Computed values

Crystal; Method; Remark; Step-edge diffusion hop rate per path along the lower side of the step at 25 °C [s⁻¹]; Step-edge diffusion hop rate per path along the lower side of the step at 100 °C [s⁻¹]; Step-edge diffusion hop rate per path along the lower side of the step at 250 °C [s⁻¹]; Step-edge diffusion hop rate per path along the lower side of the step at 400 °C [s⁻¹]
a single Al adatom at a close-packed step of Au(100); transition-state theory on PBEsol with r2SCAN+rVV10's prefactor; the same calculation in r2SCAN+rVV10 missed its lab check on barriers; 25; 5000; 2.1e+06; 5.9e+07